Q: What does optB88-vdW//rev-vdW-DF2 give for the reaction C2H5* → CH3CH* + H* on Al-terminated Al3Ti(110) precovered with 10.7 C per nm² (1.4 nm² cell) (remark: the same calculation in rev-vdW-DF2 missed its lab check on clean surfaces' barriers; the surface itself rearranges; the layer rearranges into a lower form than its reference; the layer has a lower arrangement that the search missed; the barrier may be too high, as the path starts above the reactants' lowest state; counts from the reactant's rearranged layer; the top may be too high, as its layer is in a higher form than the reactant's; may include a further rebuilding of the surface)?
A: The forward barrier E_a,fwd, referenced to the adsorbed reactant is 1.84 eV.

Task: estimate the r2SCAN ΔSCF on r2SCAN+rVV10 geometries result for a Br atom (bonded to Hf of the surface) of reacted HBr (split into Br (on Hf) and H (on O)) on bare amorphous HfO2 (coverage 0.84 per nm²) (remark: its lab check passed, but had no case like this; one small patch, and a learned potential made the glass; other products may be lower).
Answer: Br 3d5/2 binding energy (referenced to the vacuum level of the adsorbate-free surface, calibrated to one measured line) 73.87 eV